DFT results

five-coordinate site of α-AlF3(01-12), reaction Al* + 3 F* + N2H4(g) → Al vacancy + AlF3(N2H4)(g) at a top Al atom (originally bonded to 5 F), in-plane supercell area: 1.92 nm2
functional: rev-vdW-DF2//r2SCAN+rVV10
remark: not checked against measurements
overall reaction energy per atom removed: 3.04 eV

Sc5Pd4Si6 (Immm), r2SCAN structure, axes a < b < c
functional: r2SCAN + SOC
ballistic conductance per area (across the (001) plane): 0.135 ×10¹⁵ S/m²
ballistic conductance per area (across the (100) plane): 0.268 ×10¹⁵ S/m²
ballistic conductance per area (across the (010) plane): 0.184 ×10¹⁵ S/m²
ballistic conductance per area (across the (110) plane): 0.255 ×10¹⁵ S/m²
ballistic conductance per area (across the (101) plane): 0.260 ×10¹⁵ S/m²
ballistic conductance per area (across the (011) plane): 0.173 ×10¹⁵ S/m²

Ir (Fm-3m), substrate-free layer, 1.77 nm thick, parallel to the (110) plane, thickness of 13 atomic planes
functional: r²SCAN
density of states at the Fermi level: 1.03 states/(eV atom)

surface decomposition of SiBrI3* to SiI3* + Br* on the Si termination of TiSi2(111) in the C54 phase
functional: RPBE//rev-vdW-DF2
remark: not checked against measurements
reaction energy (each species adsorbed separately): -0.85 eV

Σ85 (13 1 0)[001] symmetric tilt grain boundary in bcc W
functional: r²SCAN
remark: not checked against measurements
work of separation: 6.98 J/m²

ferroelectric orthorhombic ZrO2, substitutional gadolinium impurity at the zirconium site, μi = μi(pure element) for every species
functional: rev-vdW-DF2 with HSE06 band edges
remark: the guest's 4f shell is frozen; not checked against measurements
formation energy with Fermi level in mid gap: 0.85 eV
most stable charge with Fermi level in mid gap: -1 e

CHNH(ads) → CNH(ads) + H(ads) on RhAl(110) with mixed Al/Rh termination
functional: harmonic transition-state theory on rev-vdW-DF2
remark: this method missed its lab check on barriers
log10 of the forward rate constant in s⁻¹ (200 °C): 2.2
log10 of the forward rate constant in s⁻¹ (300 °C): 4.3
log10 of the forward rate constant in s⁻¹ (400 °C): 5.7
log10 of the backward rate constant in s⁻¹ (300 °C, per site at unit coverages): 1.3

gaseous ZrMe2, name: dimethylzirconium
functional: B2GP-PLYP-D3(BJ)//ωB97X-D3(BJ)
remark: not checked against measurements; a ground state's spin is unsure; spin-contaminated
vertical electron affinity: 0.51 eV
adiabatic electron affinity: 0.62 eV

MgAu2Ga (P63/mmc), monocrystalline, zero surface specularity, mean over crystallographic orientations
functional: r2SCAN + SOC + a Boltzmann size-effect model
remark: not checked against measurements; its bulk resistivity comes from a calculation that missed its lab check
thin-film resistivity at 295 K (5 nm thick): 28.5 μΩ cm
thin-film resistivity at 295 K (10 nm thick): 20.6 μΩ cm
thin-film resistivity at 295 K (20 nm thick): 16.2 μΩ cm
thin-film resistivity at 295 K (50 nm thick): 13.5 μΩ cm

gaseous ZrCpBr3, name: tribromo(cyclopentadienyl)zirconium
functional: ωB97M-V//ωB97X-D3(BJ)
C 2p share of the orbital emptied by vertical ionization: 55 %
Br 4p share of the orbital emptied by vertical ionization: 39 %
root-mean-square radius of the orbital emptied by vertical ionization: 2.5 Å

scission of the Si-N bond of Si(NH2)3-NH2 (a Si3N4 model cluster) by NH2O⁻ in aqueous solution, microsolvated by 3 extra waters, 1 mol/L etchant, associative route
functional: ωB97M-V/C-PCM//B3LYP-D4
remark: this method missed its lab check; ωB97M-V's Si-N barriers are far below those from measured etch rates
Gibbs energy barrier at 25 °C (largest rise from the reactants or any minimum reached first): 54.2 kJ/mol
log10 of the Eyring rate per bond in s⁻¹ (25 °C, 1 mol/L of etchant): 3.3

ZnInGaO4 (R3m), substitutional arsenic impurity at the gallium site, modeled as ordered, net charge +2 per defect, ignoring phonon scattering by free carriers, mean over all directions
functional: r2SCAN + T-matrix and Boltzmann transport
remark: this method missed its lab check on dopants that give free carriers; the defect's scattering is probably a little low; the real, disordered material conducts heat much less well
threshold defect concentration (lowering the lattice thermal conductivity at 300 K by 10%): 1e+20 cm⁻³